Computed values

compound & space group & method & result \\
\hline
Ag₃CuIn₄Te₈ & P4̄ & r2SCAN+rVV10 and r2SCAN & highest longitudinal piezoelectric constant e 0.08 C/m2; maximum longitudinal piezoelectric strain coefficient 2.0 pC/N; maximum shear piezoelectric coefficient d 3.9 pC/N; unsigned hydrostatic piezo coefficient dh 0.0 pC/N; longitudinal piezoelectric g constant maximised over direction 17.9 mV m/N; maximum thickness-mode electromechanical coupling coefficient k_t² 0.1 % \\
EuHgSnS₄ & Ama2 & PBEsol+U & highest longitudinal piezoelectric constant e 0.33 C/m2; maximum longitudinal piezoelectric strain coefficient 6.6 pC/N; maximum shear piezoelectric coefficient d 10.5 pC/N; unsigned hydrostatic piezo coefficient dh 4.8 pC/N; longitudinal piezoelectric g constant maximised over direction 46.6 mV m/N; maximum thickness-mode electromechanical coupling coefficient k_t² 1.1 % \\
Zn₂SiO₅ & Imm2 & r2SCAN & highest longitudinal piezoelectric constant e 0.42 C/m2; maximum longitudinal piezoelectric strain coefficient 5.2 pC/N; maximum shear piezoelectric coefficient d 7.6 pC/N; unsigned hydrostatic piezo coefficient dh 0.6 pC/N; longitudinal piezoelectric g constant maximised over direction 100 mV m/N; maximum thickness-mode electromechanical coupling coefficient k_t² 2.6 % \\
huntite-type yttrium chromium borate & - & r2SCAN+U and HSE06 & highest longitudinal piezoelectric constant e 0.64 C/m2; maximum longitudinal piezoelectric strain coefficient 5.7 pC/N; maximum shear piezoelectric coefficient d 14.3 pC/N; unsigned hydrostatic piezo coefficient dh 0.0 pC/N; longitudinal piezoelectric g constant maximised over direction 57.3 mV m/N; maximum thickness-mode electromechanical coupling coefficient k_t² 1.2 % \\
Ba2CoSi2O7 & P-421m & r2SCAN+U and HSE06 & highest longitudinal piezoelectric constant e 0.02 C/m2; maximum longitudinal piezoelectric strain coefficient 0.3 pC/N; maximum shear piezoelectric coefficient d 1.8 pC/N; unsigned hydrostatic piezo coefficient dh 0.0 pC/N; longitudinal piezoelectric g constant maximised over direction 3.9 mV m/N; maximum thickness-mode electromechanical coupling coefficient k_t² 0.0 % \\
ZnSc₂VO₆ & P1 & r2SCAN+U and HSE06 & highest longitudinal piezoelectric constant e 3.12 C/m2; maximum longitudinal piezoelectric strain coefficient 19.5 pC/N; maximum shear piezoelectric coefficient d 30.4 pC/N; unsigned hydrostatic piezo coefficient dh 18.2 pC/N; longitudinal piezoelectric g constant maximised over direction 69.5 mV m/N; maximum thickness-mode electromechanical coupling coefficient k_t² 18.2 % \\
Hf₂(PO₄)₂(SO₄) & Cc & r2SCAN & highest longitudinal piezoelectric constant e 0.16 C/m2; maximum longitudinal piezoelectric strain coefficient 1.2 pC/N; maximum shear piezoelectric coefficient d 2.2 pC/N; unsigned hydrostatic piezo coefficient dh 0.4 pC/N; longitudinal piezoelectric g constant maximised over direction 17.4 mV m/N; maximum thickness-mode electromechanical coupling coefficient k_t² 0.2 % \\
Sr₂NbN₃ & Cmc2₁ & r2SCAN & highest longitudinal piezoelectric constant e 1.09 C/m2; maximum longitudinal piezoelectric strain coefficient 22.9 pC/N; maximum shear piezoelectric coefficient d 26.3 pC/N; unsigned hydrostatic piezo coefficient dh 5.2 pC/N; longitudinal piezoelectric g constant maximised over direction 148 mV m/N; maximum thickness-mode electromechanical coupling coefficient k_t² 8.7 % \\
RbOH·H₂O & Cmc2₁ & r2SCAN & highest longitudinal piezoelectric constant e 0.18 C/m2; maximum longitudinal piezoelectric strain coefficient 4.5 pC/N; maximum shear piezoelectric coefficient d 6.8 pC/N; longitudinal piezoelectric g constant maximised over direction 94.7 mV m/N; maximum thickness-mode electromechanical coupling coefficient k_t² 1.4 %; maximum squared thickness-shear coupling factor 1.5 % \\
Ag₃VSe₃S & R3m & r2SCAN+rVV10 and r2SCAN & highest longitudinal piezoelectric constant e 0.11 C/m2; maximum longitudinal piezoelectric strain coefficient 11.8 pC/N; maximum shear piezoelectric coefficient d 20.3 pC/N; unsigned hydrostatic piezo coefficient dh 1.7 pC/N; longitudinal piezoelectric g constant maximised over direction 197 mV m/N; maximum thickness-mode electromechanical coupling coefficient k_t² 0.7 % \\
CuMnSbO₆ & P4₂nm & r2SCAN+U and HSE06 & highest longitudinal piezoelectric constant e 0.06 C/m2; maximum longitudinal piezoelectric strain coefficient 0.2 pC/N; maximum shear piezoelectric coefficient d 0.6 pC/N; unsigned hydrostatic piezo coefficient dh 0.0 pC/N; longitudinal piezoelectric g constant maximised over direction 1.6 mV m/N; maximum thickness-mode electromechanical coupling coefficient k_t² 0.0 % \\
samarium chromate(V) & I4₁22 & r2SCAN+U and HSE06 & highest longitudinal piezoelectric constant e 0.00 C/m2; maximum longitudinal piezoelectric strain coefficient 0.0 pC/N; maximum shear piezoelectric coefficient d 3.1 pC/N; unsigned hydrostatic piezo coefficient dh 0.0 pC/N; longitudinal piezoelectric g constant maximised over direction 0.0 mV m/N; maximum thickness-mode electromechanical coupling coefficient k_t² 0.0 % \\